Simulation summary

crystal & system & theory & remark & result \\
\hline
reaction Al(N(CH3)2)(CH3)* → Al(CH3)* + N(CH3)2* on Mo(321) & - & optB88-vdW//rev-vdW-DF2 & the same calculation in rev-vdW-DF2 missed its lab check & activation barrier relative to the adsorbed reactant 0.13 eV \\
B-transfer step from adsorbed BOH to the Ru(0001) surface, BOH* → OH* + B* & - & r2SCAN+rVV10//rev-vdW-DF2 & the same calculation in rev-vdW-DF2 missed its lab check & activation barrier relative to the adsorbed reactant 1.84 eV \\
reaction Rh(acac)(CO)2* → Rh(CO)2* + acac* on Rh(111) precovered with 3.8 NH per nm² & 1.57 nm² cell, acac: acetylacetonate & rev-vdW-DF2 & this method missed its lab check on clean surfaces' barriers & activation barrier relative to the adsorbed reactant 1.01 eV; energy of the activated complex relative to the reactant in the gas phase -1.82 eV; ΔE$_{a}$,app (covered − clean), with gas-phase reference states 0.49 eV \\
H-transfer step from adsorbed CH$_{2}$NC to the Ir(111) surface, CH$_{2}$NC* → CHNC* + H* & - & RPBE//rev-vdW-DF2 & - & activation barrier relative to the adsorbed reactant 1.24 eV \\